One impact of a neutral 25 eV Ar atom on W(110) surface, bare before 7.1 Cl per nm² were added (incident along the normal, aimed at a point 0.1 Å from the highest atom, which is Cl, on a line that passes 0.08 Å from Cl 1.9 Å above the top and 1.30 Å from W 0.1 Å below the top, slab at 0 K, depths below the host's highest atom, negative above it) was studied in r2SCAN molecular dynamics (remark: one trajectory, not a mean), where its nearest-neighbor distance of the projectile at t = 1.2 fs equals 3.67 angstrom, its nearest-neighbor distance of the projectile at t = 7.1 fs equals 3.02 angstrom, its nearest-neighbor distance of the projectile at t = 13.1 fs equals 2.38 angstrom, its nearest-neighbor distance of the projectile at t = 19.4 fs equals 1.80 angstrom, its nearest-neighbor distance of the projectile at t = 24.2 fs equals 1.61 angstrom and its nearest-neighbor distance of the projectile at t = 36 fs equals 2.23 angstrom. Within rev-vdW-DF2, the band of the bend of CH bonded to two C (the 7th highest in wavenumber of 9 such; one mode per cell) at the reacting site after the step Si-H* + SiPh(OMe)3 → Si-SiPh(OMe)2* + MeOH on Si(100)-(2×1), with one H on each dimer atom (1.2 nm² cell) (remark: the product may have lower forms) is found to have a harmonic wavenumber of 838 cm⁻¹. The complex formed by a Hf-for-Y substitution and a vacant O site in cubic Y₂O₃ (charge -1, on the Y site with 6 O at 2.25 to 2.33 Å, atom: O with 3 Y at 2.25 to 2.28 Å and 1 Hf at 2.39 Å, 2.4 Å from the defect) was studied in PBEsol ΔSCF on r2SCAN geometries (remark: such values missed their lab check), where its O 1s core-level shift relative to the perfect crystal equals -0.31 eV. Within DFT (r2SCAN), the F-decorated (112̄2)[11̄00] symmetric tilt grain boundary in hcp Ru (with 1.06 solute atoms per square nanometre) (remark: this method missed its lab check) is found to have a strongest-binding-site segregation energy, relative to the most stable site in bulk Ru (negative if bound) of -0.98 eV. Within PBEsol on rescaled RPBE geometries, S at a vacancy trap site in Co [P6₃/mmc, no. 194] (ferromagnetic phase, 12 Co in the first shell of S, counting vacancy creation, S₂ gas as the sulfur source) (remark: not checked against measurements) is found to have a solution energy without ZPE correction of -0.55 eV and a solution energy including RPBE zero-point energy of -0.56 eV. Within hybrid DFT (HSE06), an As-for-Ga substitution in monoclinic Ga₂O₃ (charge +1, spin 1/2, on the Ga site with 4 O at a mean 1.84 Å, about Cs symmetry, nucleus: As with 4 O at 1.77 to 1.92 Å, part of the defect and with the most spin) (remark: this charge is never the stable one; the isotropic part lacks core polarization; in a test radical the isotropic part was over 25% off the all-electron value) is found to have a ⁷⁵As A-tensor principal value closest to zero of 4711 MHz, a ⁷⁵As A-tensor principal value (second largest in magnitude) of 4758 MHz and a largest-magnitude principal value of the ⁷⁵As hyperfine tensor of 4915 MHz. The band of the umbrella of CH3 bonded to Al (2 modes per cell) at the reacting site after the step O-H* + AlMe3 → O-AlMe2* + CH4 on a-InGaZnO₄ terminated by OH at an areal density of 6.9 nm⁻² (in-plane cell area of 1.2 nm²) was studied in r2SCAN+rVV10 (remark: such values missed their lab check in r2SCAN+rVV10; one small patch, and a learned potential made the glass; the product may have lower forms), where its lowest harmonic frequency in the band equals 1185 cm⁻¹, its highest harmonic normal-mode frequency within the band equals 1202 cm⁻¹, its harmonic vibrational frequency for an electric field normal to the surface equals 1202 cm⁻¹ and its IR frequency in the harmonic approximation, with the E-field along the surface equals 1188 cm⁻¹. Within TASK, the Si vacancy near the interface of a SiO₂ layer on 4H-SiC(11̄00) (interface 2, site 0.2 Å inside 4H-SiC, with 3 C and 1 O nearest neighbours bonded) (remark: one site in one model; a metastable level in HSE06; a broken-symmetry spin state; the same calculation in HSE06 missed its lab check) is found to have a thermodynamic transition level ε(-1/-2) relative to the 4H-SiC valence band maximum of 1.75 eV. Within optB88-vdW on rev-vdW-DF2 geometries, an ordered monolayer of the carboxylic acid C7H6O2 (R-COOH → RCOO* + ½ H2, R = phenyl) on bare TiC(100) (remark: not checked against measurements; a small difference, which magnifies errors) is found to have a reaction energy ΔEr per molecule inserted into the monolayer (from 3.06 to 3.57 molecules/nm², negative if downhill) of -1.9 eV and a reaction energy ΔEr per molecule inserted into the monolayer (from 3.57 to 4.29 molecules/nm², negative if downhill) of -2.1 eV. The complex formed by a Sc-for-Hf substitution and a W-for-Hf substitution in HfZrO₄ [Pc, no. 7] (polar orthorhombic phase, Hf and Zr in alternate (001) planes, charge 0, spin 1/2, about C1 symmetry, nucleus: Sc with 7 O at 2.06 to 2.49 Å, part of the defect, 3.57 Å from the atom with the most spin) was studied in DD-PBE0 on HSE06 geometries, where its atomic spin population (Voronoi partitioning) equals 0.001 electrons. Within DFT (PBEsol), a Ge adatom on Pd(100) is found to have a nearest-neighbour distance to Pd at the preferred adsorption site of 2.38 angstrom, a vertical distance above the outermost atom of the clean surface, at the minimum-energy site of 1.32 angstrom, a net atomic charge from Bader analysis at the most stable site of 0.54 e and an adatom local spin magnetic moment, magnitude, by Hirshfeld analysis at the energetically most favorable site of 0.00 μ_B. Within hybrid DFT (HSE06), the complex formed by a Hf-for-Al substitution and a vacant O site in rhombohedral LaAlO₃ [R3̄c, no. 167] (global-minimum configuration found for each charge state) (remark: rough, as the host's stress is far from linear; the supercell may bias an open shell's anisotropy; not checked against measurements) is found to have a (+1/0) charge transition level above the VBM at -1.5% hydrostatic volume change of 5.042 eV, a (+1/0) charge transition level above the VBM at +1.5% hydrostatic volume change of 5.037 eV, a thermodynamic transition level ε(+1/0) relative to the valence band maximum under +2% biaxial strain in the (001) plane of 4.905 eV, a (+1/0) charge transition level above the VBM at -1% strain under uniaxial stress along [100], most favorable defect orientation of 4.938 eV and a (+1/0) charge transition level above the VBM at +1% strain under uniaxial stress along [100], most favorable defect orientation of 5.017 eV.